Calculations on tetragonal Cs₂HgSn in P4̄m2 with HSE06 yield a calculated bandgap of 0.00 eV.

With r2SCANh, we obtain for tetragonal Ba₃TeF₄ in P4/mmm a calculated bandgap of 3.34 eV.

Calculations on BaGa2Te4 in P4/nbm with HSE06 yield a calculated bandgap of 1.15 eV.

With r2SCAN, we obtain for rhombohedral Na₈Zn₂Tl₃In₃ in R3m a calculated bandgap of 0.00 eV.

Calculations on LiNiGe in F-43m with r2SCAN yield a calculated bandgap of 0.00 eV.

With r2SCAN, we obtain for tetragonal Ni₆Zn₂CN in P4/mmm a calculated bandgap of 0.00 eV.

Calculations on hexagonal W₃ReC₃ in P6₃mc with r2SCAN+rVV10 yield a calculated bandgap of 0.00 eV.

With PBE, we obtain for orthorhombic CrMnSb₂ in Pmma a calculated bandgap of 0.00 eV.

Calculations on trigonal potassium fluorogermanate in P3̄m1 with HSE06 yield a calculated bandgap of 8.74 eV.

Calculations on tetragonal BiAuBr₆ in P4₂/m with HSE06 yield a calculated bandgap of 1.82 eV.

With HSE06, we obtain for hexagonal IrTeCl in P6₃/mmc a calculated bandgap of 2.01 eV.

Calculations on monoclinic Ru₂O₅ in C2/c with HSE06 yield a calculated bandgap of 1.10 eV.

Calculations on corundum-type cobalt sesquioxide with r2SCAN+rVV10 yield a calculated bandgap of 1.27 eV. In the lab, Co2O3 (phase not stated) shows a band gap of 1.8 eV (approximate value).

Calculations on tetragonal Li₂CaRu₃P₃ in P4/nmm with r2SCAN yield a calculated bandgap of 0.00 eV.

Calculations on LiSr6Lu17O32 in Pm with HSE06 yield a calculated bandgap of 5.38 eV.

Calculations on triclinic H₄P₂O₃Cl₂ in P1 with r2SCAN+D3 yield a calculated bandgap of 5.02 eV.

With r2SCAN, we obtain for orthorhombic Ta₃V₂B₂ in Cmmm a calculated bandgap of 0.00 eV.

With HSE06, we obtain for rhombohedral La₂MgGeO₆ in R3̄ a calculated bandgap of 5.99 eV.

With GW (G0W0@HSE06), we obtain for tetragonal BaCaAsF in P4/nmm (start: HSE06) a calculated bandgap of 2.97 eV.

With HSE06, we obtain for monoclinic K₄BaF₆ in C2/m a calculated bandgap of 7.83 eV.

Calculations on orthorhombic KVO(SO₄)₂ in P2₁2₁2₁ with DD-r2SCANH yield a calculated bandgap of 4.97 eV.

With HSE06, we obtain for RbNb(AsO4)2 in C2/m a calculated bandgap of 4.12 eV.

Calculations on monoclinic lutetium oxychloride in C2/m (start: r²SCAN) with GW (G0W0@r2SCAN) yield a calculated bandgap of 7.28 eV.

Calculations on rhombohedral SrPbLu₂O₆ in R3 with G0W0 with spin-orbit coupling yield a calculated bandgap of 3.78 eV.

Calculations on monoclinic Tl₂PbHfSe₄ in C2/c with HSE06 yield a calculated bandgap of 1.03 eV.

Calculations on tetragonal CsLu₃O₄Br₂ in P4/mmm with HSE06 yield a calculated bandgap of 2.94 eV.

Calculations on tetragonal Fe₅Si₂P in I4/mcm with r2SCAN yield a calculated bandgap of 0.00 eV.

With r2SCAN, we obtain for Sr4Mn2Fe2O9 in I4mm a calculated bandgap of 0.00 eV.

With an optimally tuned hybrid with spin-orbit coupling, we obtain for hexagonal LiBeSb in P6₃mc a calculated bandgap of 1.11 eV.

With HSE06, we obtain for cubic Th₃Sb₄ in I4̄3d a calculated bandgap of 0.27 eV.

With HSE06+D3, we obtain for γ-palladium dichloride in P2₁/c a calculated bandgap of 2.12 eV.

Calculations on cubic Rb₂LiScCl₆ in Fm3̄m with HSE06 yield a calculated bandgap of 5.36 eV.